{"compound": "a single Cr adatom at a close-packed step of Ag(100)", "method": "r2SCAN+rVV10", "closest Ag contact distance at the base of the step [Å]": 2.75, "adatom Bader charge at the step's foot [e]": 0.54, "magnitude of the Hirshfeld-partitioned spin moment at the step foot [Bohr magnetons]": 4.59}
{"compound": "otherwise clean Si(001)-2×1", "system": "reaction NH2* → NH* + H* (decomposition of an adsorbed fragment; the group's H moves to a surface Si atom that is two bonds from its site, and its N atom bonds to a surface Si atom that is bonded to its site) at the two atoms of one dimer (Si-NH2 and Si-H), 2.36 nm² cell", "method": "r2SCAN+rVV10", "remark": "not checked against measurements", "reaction energy [eV]": 0.51, "reaction energy to the product, at the best site found [eV]": -0.11}